Calculated properties

RuCo2 (P-3m1, trigonal), lattice fixed to that of RuIr2; LDA; density of states within about 0.2 eV of the Fermi energy 1.810 states/eV per atom; average Fermi velocity 2.603 10⁵ m/s; spin polarization near the Fermi level -31.89 %; maximum spin magnetic moment on a single atom 1.758 Bohr magnetons
YbMg2Sb2 (P-3m1, trigonal); PBEsol (remark: 4f levels left out); arithmetic mean of the Voigt and Reuss shear moduli 29.58 GPa; modulus of elasticity (Hill average) 72.66 GPa; C11 86.77 GPa; C12 30.13 GPa; C13 24.30 GPa
La2TiBiO6 (R3, rhombohedral), at 2 gigapascals; PBEsol; cell volume per atom 15 Å³/atom
ZrCo6Ge3Si3 (P-6m2, hexagonal), +1.6% uniaxial deformation along [1-100]; LAK; density of states within about 0.4 eV of the Fermi energy 0.503 states/eV per atom
Zn2STe (P3m1); PET-OMat-S+D3(BJ) (machine-learned potential); bulk modulus 59 GPa
LiAgB2C2 (P-3m1, trigonal); vdW-DF-cx (remark: doubtful: it includes the strain energy of another functional's geometry); formation energy from the elements 0.0 eV per atom
ScB7P8 (Pmm2, orthorhombic); r2SCAN+D3(BJ); density of states within about 0.4 eV of the Fermi energy 0.165 states/eV per atom
Ba2ScNbO6 (P4/mmm, tetragonal); MACE-MPA-0+D3(BJ) (machine-learned potential); cell volume per atom 14 Å³/atom
RbLuAg8Sb4 (C2/m, monoclinic); PBE; cell volume per atom 23 Å³/atom
HfTaCrN3 (Imm2, orthorhombic); PBE; density of states within about 0.2 eV of the Fermi energy 0.397 states/eV per atom; spin polarization near the Fermi level 3.44 %; maximum spin magnetic moment on a single atom 2.305 Bohr magnetons
InGaS3 (C2/m, monoclinic); SevenNet-l3i5 (machine-learned potential); cell volume per atom 22 Å³/atom
SnGeO2, nanosheet; HSE06; E_vac − E_CBM 2.2 eV
Ga5P3As2 (I-4m2); PBE; cell volume per atom 22 Å³/atom
Hf2Zr2S3Se5 (P3m1, trigonal); PBE+D3(BJ); cell volume per atom 23 Å³/atom
InGaSeTe (Cm, monoclinic); PBE (remark: doubtful: it includes the strain energy of another functional's geometry); formation energy from the elements -0.3 eV per atom
TiW (Pm-3m, cubic); PBE; cell volume per atom 16 Å³/atom